1. TmMn6Ga2Sn4 (space group P6/mmm): r2SCAN meta-GGA states at the Fermi level per eV per atom of its element (Tm 5d) 0.67, states at the Fermi level per eV per atom of its element (Mn 3d) 0.78, states at the Fermi level per eV per atom of its element (Ga 4s) 0.023, states at the Fermi level per eV per atom of its element (Ga 4p) 0.21, states at the Fermi level per eV per atom of its element (Sn 5s) 0.039, states at the Fermi level per eV per atom of its element (Sn 5p) 0.29